Simulation summary

With r2SCAN, we obtain for monoclinic Nb6AgNaO16 in C2 (remark: doubtful) a hole mass (harmonic mean over directions) of 3.632 m_e.

With PBEsol, we obtain for triclinic AlSb3Nb4O16 in P1 (remark: doubtful: the cell isn't fully relaxed) a hole mass (harmonic mean over directions) of 3.215 m_e, a shear modulus (Hill average) of 33.79 GPa, a Young's modulus (Hill average) of 81.67 GPa, a Poisson's ratio (Hill average) of 0.209 and a longitudinal speed of sound in a polycrystal of 4.171 km/s.

With optB88-vdW, we obtain for trigonal Ag2TeI6 in P-31m (remark: doubtful) a hole mass (harmonic mean over directions) of 0.728 m_e.

With LDA, we obtain for trigonal Bi2BaO6 in P-31m (remark: doubtful) a hole mass (harmonic mean over directions) of 2.352 m_e.

Calculations on RbKAuP in P21/m with PBEsol yield a hole mass (harmonic mean over directions) of 1.349 m_e, a shear modulus (Hill average) of 10.17 GPa, a Young's modulus (Hill average) of 26.63 GPa, a Poisson's ratio (Hill average) of 0.309 and a longitudinal speed of sound in a polycrystal of 2.689 km/s.

With TM, we obtain for trigonal Li2SiF6 in P-31m (remark: doubtful) a hole mass (harmonic mean over directions) of 6.132 m_e.

With mBEEF, we obtain for monoclinic Cu2MgSiSTe3 in Cm a hole mass (harmonic mean over directions) of 0.392 m_e.

With r2SCAN, we obtain for rhombohedral Zn3Hg2S3Se2 in R3m a hole mass (harmonic mean over directions) of 0.255 m_e.

With vdW-DF2, we obtain for Li2CS3 in P21/m a hole mass (harmonic mean over directions) of 1.671 m_e.

Calculations on hexagonal KICl2 in P63/mmc with r2SCAN yield a hole mass (harmonic mean over directions) of 1.929 m_e.

With r2SCAN, we obtain for tetragonal K2RbFrOI2 in I4mm (remark: doubtful) a hole mass (harmonic mean over directions) of 2.114 m_e.

Calculations on trigonal Ca2SCl2 in P-3m1 with TASK (remark: doubtful) yield a hole mass (harmonic mean over directions) of 1.209 m_e.